Computed values

## AuCu3-type YIn3 [Pm-3m], neutral In vacancy, 32-atom cell, In-rich
r2SCAN results
remark: doubtful
formation enthalpy: 1.0 eV

## CsOs2O6 [I41/amd], neutral O vacancy, 36-atom cell, from the pure elements
MACE-MPA-0 (machine-learned potential) results
formation enthalpy: 3.2 eV

## niobium phosphide [I41md, tetragonal], neutral point defect Va_Nb, 36-atom cell, Nb-rich
PBE results
remark: doubtful
formation enthalpy: 4.5 eV

## ordered Ge0.5Si0.5O2 [C2, monoclinic], neutral point defect Va_Si, 36-atom cell, from the pure elements
PBEsol results
formation enthalpy: 14.5 eV

## ordered W0.5Mo0.5SSe [Pm, monoclinic], neutral point defect Mo_W (next to 4 S and 2 Se), 24-atom cell, from the pure elements
vdW-DF-cx results
remark: doubtful: it includes the strain energy of another functional's geometry
formation enthalpy: -0.3 eV

## In2GaSb3 [P3m1, trigonal], neutral point defect Va_In (site 2 of 2), 24-atom cell, from the pure elements
r2SCAN+D4 results
remark: doubtful: it includes the strain energy of another functional's geometry
formation enthalpy: 2.7 eV

## Nb2MoN3 [Cmcm, orthorhombic], neutral point defect Va_Nb, 36-atom cell, from the pure elements
r2SCAN+SOC results
remark: doubtful: it includes the strain energy of another functional's geometry
formation enthalpy: 0.6 eV

## Hf5CN4 [R-3m, rhombohedral], neutral point defect Va_Hf (site 3 of 3), 30-atom cell, from the pure elements
LDA results
formation enthalpy: 3.1 eV